* AcLu3O6 in Cm: optB88-vdW (remark: doubtful: it includes the strain energy of another functional's geometry) Ac2O3–Lu2O3 mixing energy (P-3m1 endmembers as reference) 36.53 meV atom⁻¹